Calculations on Ba2SrCaTi4O12 (I4/mmm) (biaxial ε∥ = +1%, (110) plane) with DFT-LDA yield a strain perpendicular to the (110) plane of -0.717 %.
With GGA-PBEsol, we obtain for Cd6S3SeTe2 (Pmm2) an orientationally averaged effective hole mass (harmonic average) of 0.161 m_e.